formula & system & functional & remark & work function of the uncoated surface [eV] \\
\hline
adsorbate-free Cu(111) surface & ordered monolayer of the thiol C7H8S (R-SH → RS* + ½ H2, R = benzyl), grafting density 3.64 molecules/nm², 1 per simulation cell & r²SCAN+rVV10 on rev-vdW-DF2 geometries & not checked against measurements & 4.95 \\